[r2SCAN+SOC] tetragonal YGaAl2 (P4/mmm), Sn substitutional on Al, 1/16 substitution: density of states within about 0.4 eV of the Fermi level = 0.329 states/eV per atom
[OFR2] Pd3NiSb8 (R-3), (0001) surface, 11.1 Å film: work function = 4.43 eV
[HSE06+D3(BJ)] triclinic ordered Cd0.375Hg0.625O (P1) (remark: doubtful: it includes the strain energy of another functional's geometry): energy of mixing from HgO and CdO in the Pnma structure = 15.55 meV/atom
[MACE-MPA-0 (machine-learned potential)] rhombohedral Ba4Zn3 (R-3m), neutral Zn vacancy (8-fold site), Zn-rich limit, 28-atom supercell: defect formation energy = 0.58 eV